Computed values

According to r2SCAN, a F–H defect pair (F(O)–H(i)) in quartz (O2Si) (space group #154) has a binding energy (positive if they attract) (F_O(+1) + H_i(+1) → F_O–H_i(+2)) of -0.66 eV, a binding energy (positive if they attract) (F_O(+1) + H_i(-1) → F_O–H_i(0)) of 3.61 eV and a binding energy (positive if they attract) (F_O(-1) + H_i(-1) → F_O–H_i(-2)) of -0.53 eV.